First-principles data

compound; space group; case; functional; remark; result
Na4Br3F; Pm-3m; -; GGA-PBEsol; doubtful; hole mass (harmonic mean over directions) 1.461 m_e
cubic BN; -; (110) plane strained biaxially by +3%; GGA-PBEsol; -; "hole mass (harmonic mean over directions) 0.544 m_e; energy relative to the unstrained cell 31.46 meV/atom; mean in-plane stress, positive in tension 27.38 GPa"
Ga₂AlAs₃; #119; under uniaxial strain of +1.5% in the [100] direction; GGA-PBE; -; hole mass (harmonic mean over directions) 0.129 m_e
zinc-blende AlAs; F-43m; -; GGA-PBE; -; hole mass (harmonic mean over directions) 0.222 m_e